Calculated properties

crystal  space group  method  remark  result
BiInS3 (bismuth indium sulfide)  P21/m  PBEsol  -  Voigt–Reuss–Hill shear modulus 15.11 GPa; isotropic Young's modulus in the Voigt–Reuss–Hill (VRH) scheme 38.26 GPa; Hill-averaged Poisson ratio 0.266; longitudinal wave velocity of the polycrystalline aggregate 2.909 km s⁻¹; transverse sound velocity vt of the polycrystalline aggregate 1.642 km s⁻¹
AlSbO4  I-4  r2SCAN  -  Voigt–Reuss–Hill shear modulus 12.16 GPa; isotropic Young's modulus in the Voigt–Reuss–Hill (VRH) scheme 29.62 GPa; elastic stiffness coefficient c11 44.02 GPa; elastic stiffness coefficient c12 -9.01 GPa; elastic stiffness coefficient c13 13.82 GPa
intermetallic Y3CuZn2Al3  P-62m  PET-OMAD-S (machine-learned potential)  -  Voigt–Reuss–Hill shear modulus 46.66 GPa; isotropic Young's modulus in the Voigt–Reuss–Hill (VRH) scheme 115.7 GPa; elastic stiffness coefficient c11 124.5 GPa; elastic stiffness coefficient c12 38.56 GPa; elastic stiffness coefficient c13 57.40 GPa; elastic stiffness coefficient c33 112.5 GPa
Cs2KIrH6 (cesium potassium iridium hydride)  Fm-3m  PBEsol  -  Voigt–Reuss–Hill shear modulus 12.84 GPa; isotropic Young's modulus in the Voigt–Reuss–Hill (VRH) scheme 32.89 GPa; elastic stiffness coefficient c11 38.07 GPa; elastic stiffness coefficient c12 18.43 GPa; elastic stiffness coefficient c44 15.37 GPa
Ca4AlGa3O10 (calcium aluminum gallium oxide)  Fmm2  SevenNet-l3i5 (machine-learned potential)  -  Voigt–Reuss–Hill shear modulus 55.74 GPa; isotropic Young's modulus in the Voigt–Reuss–Hill (VRH) scheme 144.3 GPa; maximum phonon frequency at Γ (simulation cell) 755.8 1/cm; ΔE_mix vs. Fmmm Ca2Al2O5 and Fmmm Ca2Ga2O5 6.250 meV per atom; Hill-averaged Poisson ratio 0.294; longitudinal wave velocity of the polycrystalline aggregate 6.829 km s⁻¹
ordered HgS0.75Se0.25  Pmn21  PET-OMat-S (machine-learned potential)  -  Voigt–Reuss–Hill shear modulus 15.33 GPa; isotropic Young's modulus in the Voigt–Reuss–Hill (VRH) scheme 41.45 GPa; Hill-averaged Poisson ratio 0.352; longitudinal wave velocity of the polycrystalline aggregate 3.037 km s⁻¹; transverse sound velocity vt of the polycrystalline aggregate 1.453 km s⁻¹; ΘD (elastic) 160.3 K
CaCs2ClI3  Immm  MACE-MPA-0 (machine-learned potential)  -  Voigt–Reuss–Hill shear modulus 7.67 GPa; isotropic Young's modulus in the Voigt–Reuss–Hill (VRH) scheme 19.44 GPa; Hill-averaged Poisson ratio 0.268; longitudinal wave velocity of the polycrystalline aggregate 2.596 km s⁻¹; transverse sound velocity vt of the polycrystalline aggregate 1.461 km s⁻¹; ΘD (elastic) 133.4 K
Zn2Hg3S4Te  R3m  PET-MAD-S 1.6 (machine-learned potential)  -  Voigt–Reuss–Hill shear modulus 17.52 GPa; isotropic Young's modulus in the Voigt–Reuss–Hill (VRH) scheme 47.60 GPa; elastic stiffness coefficient c11 81.62 GPa; elastic stiffness coefficient c12 41.83 GPa; elastic stiffness coefficient c13 39.61 GPa; elastic stiffness coefficient c33 99.78 GPa
ZnRu2B2  P4/mbm  MACE-MPA-0 (machine-learned potential)  doubtful: the cell is unstable against strain in DFT  Voigt–Reuss–Hill shear modulus 106.9 GPa; isotropic Young's modulus in the Voigt–Reuss–Hill (VRH) scheme 286.7 GPa; elastic stiffness coefficient c11 387.1 GPa; elastic stiffness coefficient c12 233.1 GPa; elastic stiffness coefficient c13 244.2 GPa; elastic stiffness coefficient c33 524.1 GPa
Ge3Si11  R3m  PET-OMat-S (machine-learned potential)  -  Voigt–Reuss–Hill shear modulus 57.30 GPa; isotropic Young's modulus in the Voigt–Reuss–Hill (VRH) scheme 139.1 GPa; elastic stiffness coefficient c11 165.4 GPa; elastic stiffness coefficient c12 43.68 GPa; elastic stiffness coefficient c13 34.16 GPa; elastic stiffness coefficient c33 173.8 GPa
BaTeWO6  P3  r2SCAN  -  Voigt–Reuss–Hill shear modulus 17.45 GPa; isotropic Young's modulus in the Voigt–Reuss–Hill (VRH) scheme 46.68 GPa; elastic stiffness coefficient c11 100.5 GPa; elastic stiffness coefficient c12 77.74 GPa; elastic stiffness coefficient c13 28.85 GPa
CsRbV2N4  F-43m  rev-vdW-DF2  -  Voigt–Reuss–Hill shear modulus 41.29 GPa; isotropic Young's modulus in the Voigt–Reuss–Hill (VRH) scheme 109.8 GPa; maximum phonon frequency at Γ (simulation cell) 1041 1/cm; Hill-averaged Poisson ratio 0.330; longitudinal wave velocity of the polycrystalline aggregate 6.133 km s⁻¹; transverse sound velocity vt of the polycrystalline aggregate 3.090 km s⁻¹
SbAs3S2Se4  Cm  PET-OMat-S+D3(BJ) (machine-learned potential)  -  Voigt–Reuss–Hill shear modulus 20.19 GPa; isotropic Young's modulus in the Voigt–Reuss–Hill (VRH) scheme 50.32 GPa; maximum phonon frequency at Γ (simulation cell) 258.8 1/cm; Hill-averaged Poisson ratio 0.246
ScAgTe2  P-421m  PBEsol  -  Voigt–Reuss–Hill shear modulus 25.50 GPa; isotropic Young's modulus in the Voigt–Reuss–Hill (VRH) scheme 66.03 GPa; elastic stiffness coefficient c11 76.58 GPa; elastic stiffness coefficient c12 36.52 GPa; elastic stiffness coefficient c13 46.32 GPa
Na2YInO4 (sodium yttrium indium oxide)  P2/m  vdW-DF2  -  Voigt–Reuss–Hill shear modulus 49.98 GPa; isotropic Young's modulus in the Voigt–Reuss–Hill (VRH) scheme 124.6 GPa; Hill-averaged Poisson ratio 0.246; longitudinal wave velocity of the polycrystalline aggregate 5.647 km s⁻¹; transverse sound velocity vt of the polycrystalline aggregate 3.276 km s⁻¹
CsMgBr3  P63/mmc  PBEsol  -  Voigt–Reuss–Hill shear modulus 5.31 GPa; isotropic Young's modulus in the Voigt–Reuss–Hill (VRH) scheme 14.20 GPa; elastic stiffness coefficient c11 26.87 GPa; elastic stiffness coefficient c12 9.04 GPa; elastic stiffness coefficient c13 4.18 GPa
Ga5InP3As3  P3m1  PET-OMat-S (machine-learned potential)  -  Voigt–Reuss–Hill shear modulus 37.76 GPa; isotropic Young's modulus in the Voigt–Reuss–Hill (VRH) scheme 94.49 GPa; elastic stiffness coefficient c11 115.0 GPa; elastic stiffness coefficient c12 41.32 GPa; elastic stiffness coefficient c13 29.37 GPa; elastic stiffness coefficient c33 139.9 GPa
Nb2HfCN2  Immm  PET-OMat-S (machine-learned potential)  -  Voigt–Reuss–Hill shear modulus 116.2 GPa; isotropic Young's modulus in the Voigt–Reuss–Hill (VRH) scheme 303.9 GPa; Hill-averaged Poisson ratio 0.308; longitudinal wave velocity of the polycrystalline aggregate 6.550 km s⁻¹; transverse sound velocity vt of the polycrystalline aggregate 3.451 km s⁻¹; ΘD (elastic) 509.4 K
MnInSn  Pmmm  PET-OMat-S (machine-learned potential)  -  Voigt–Reuss–Hill shear modulus 25.64 GPa; isotropic Young's modulus in the Voigt–Reuss–Hill (VRH) scheme 60.22 GPa; maximum phonon frequency at Γ (simulation cell) 209.8 1/cm; Hill-averaged Poisson ratio 0.174; longitudinal wave velocity of the polycrystalline aggregate 2.988 km s⁻¹; transverse sound velocity vt of the polycrystalline aggregate 1.877 km s⁻¹
lithium antimonide (Li3Sb)  Immm  PET-OMAD-S (machine-learned potential)  -  Voigt–Reuss–Hill shear modulus 22.66 GPa; isotropic Young's modulus in the Voigt–Reuss–Hill (VRH) scheme 55.22 GPa; Hill-averaged Poisson ratio 0.219; longitudinal wave velocity of the polycrystalline aggregate 4.257 km s⁻¹; transverse sound velocity vt of the polycrystalline aggregate 2.554 km s⁻¹; ΘD (elastic) 326.9 K
Rb2AgAuTe2 (rubidium silver gold telluride)  P-6m2  PBEsol  -  Voigt–Reuss–Hill shear modulus 15.53 GPa; isotropic Young's modulus in the Voigt–Reuss–Hill (VRH) scheme 39.60 GPa; elastic stiffness coefficient c11 78.83 GPa; elastic stiffness coefficient c12 40.99 GPa; elastic stiffness coefficient c13 10.70 GPa; elastic stiffness coefficient c33 29.00 GPa
In4P2AsSb  I-4  PET-OMAD-S (machine-learned potential)  -  Voigt–Reuss–Hill shear modulus 26.04 GPa; isotropic Young's modulus in the Voigt–Reuss–Hill (VRH) scheme 67.21 GPa; elastic stiffness coefficient c11 75.84 GPa; elastic stiffness coefficient c12 42.15 GPa; elastic stiffness coefficient c13 42.41 GPa; elastic stiffness coefficient c33 75.21 GPa
Na2In3Cl5 (sodium indium chloride)  C2/m  PET-MAD-S 1.6 (machine-learned potential)  -  Voigt–Reuss–Hill shear modulus 9.39 GPa; isotropic Young's modulus in the Voigt–Reuss–Hill (VRH) scheme 23.80 GPa; maximum phonon frequency at Γ (simulation cell) 198.8 1/cm; Hill-averaged Poisson ratio 0.268; longitudinal wave velocity of the polycrystalline aggregate 2.935 km s⁻¹; transverse sound velocity vt of the polycrystalline aggregate 1.653 km s⁻¹
intermetallic Ta4CuAu2  Cmmm  PET-OMat-S (machine-learned potential)  -  Voigt–Reuss–Hill shear modulus 76.00 GPa; isotropic Young's modulus in the Voigt–Reuss–Hill (VRH) scheme 201.4 GPa; Hill-averaged Poisson ratio 0.325; longitudinal wave velocity of the polycrystalline aggregate 4.226 km s⁻¹; transverse sound velocity vt of the polycrystalline aggregate 2.150 km s⁻¹; ΘD (elastic) 278.8 K
TiRu4  I4/m  PET-MAD-S 1.6 (machine-learned potential)  -  Voigt–Reuss–Hill shear modulus 100.4 GPa; isotropic Young's modulus in the Voigt–Reuss–Hill (VRH) scheme 264.0 GPa; elastic stiffness coefficient c11 337.4 GPa; elastic stiffness coefficient c12 193.2 GPa; elastic stiffness coefficient c13 190.2 GPa; elastic stiffness coefficient c33 317.7 GPa
RbNbS2 (rubidium niobium sulfide)  P-6m2  MACE-MPA-0+D3(BJ) (machine-learned potential)  -  Voigt–Reuss–Hill shear modulus 47.56 GPa; isotropic Young's modulus in the Voigt–Reuss–Hill (VRH) scheme 121.5 GPa; elastic stiffness coefficient c11 167.3 GPa; elastic stiffness coefficient c12 74.02 GPa; elastic stiffness coefficient c13 41.74 GPa; elastic stiffness coefficient c33 169.1 GPa
intermetallic TiAu2Cd  Fm-3m  PET-OMat-S (machine-learned potential)  -  Voigt–Reuss–Hill shear modulus 31.95 GPa; isotropic Young's modulus in the Voigt–Reuss–Hill (VRH) scheme 88.07 GPa; elastic stiffness coefficient c11 134.4 GPa; elastic stiffness coefficient c12 113.7 GPa; elastic stiffness coefficient c44 64.81 GPa; Hill-averaged Poisson ratio 0.378
PdPtBr6 (palladium platinum bromide)  R-3  PET-MAD-S 1.6 (machine-learned potential)  -  Voigt–Reuss–Hill shear modulus 15.19 GPa; isotropic Young's modulus in the Voigt–Reuss–Hill (VRH) scheme 40.17 GPa; elastic stiffness coefficient c11 51.41 GPa; elastic stiffness coefficient c12 20.35 GPa; elastic stiffness coefficient c13 32.89 GPa; elastic stiffness coefficient c33 81.60 GPa
Hg2CuBSe2S2  Pmn21  PBEsol  -  Voigt–Reuss–Hill shear modulus 26.41 GPa; isotropic Young's modulus in the Voigt–Reuss–Hill (VRH) scheme 70.64 GPa; Hill-averaged Poisson ratio 0.337; longitudinal wave velocity of the polycrystalline aggregate 3.895 km s⁻¹; transverse sound velocity vt of the polycrystalline aggregate 1.929 km s⁻¹
PtHfSSe3  Pm  optB88-vdW  -  Voigt–Reuss–Hill shear modulus 21.23 GPa; isotropic Young's modulus in the Voigt–Reuss–Hill (VRH) scheme 53.67 GPa; Hill-averaged Poisson ratio 0.264
ordered ZnSe0.25Te0.75  P4/mmm  SevenNet-0 (machine-learned potential)  -  Voigt–Reuss–Hill shear modulus 16.22 GPa; isotropic Young's modulus in the Voigt–Reuss–Hill (VRH) scheme 44.03 GPa; elastic stiffness coefficient c11 79.73 GPa; elastic stiffness coefficient c12 44.04 GPa; elastic stiffness coefficient c13 36.16 GPa; elastic stiffness coefficient c33 72.27 GPa
SrCaHf3O8 (strontium calcium hafnium oxide)  Cm  SevenNet-l3i5 (machine-learned potential)  -  Voigt–Reuss–Hill shear modulus 48.90 GPa; isotropic Young's modulus in the Voigt–Reuss–Hill (VRH) scheme 128.0 GPa; maximum phonon frequency at Γ (simulation cell) 632.1 1/cm; ΔE_mix vs. C2/m Ca2Hf3O8 and C2/m Sr2Hf3O8 4.053 meV per atom; Hill-averaged Poisson ratio 0.309; longitudinal wave velocity of the polycrystalline aggregate 5.098 km s⁻¹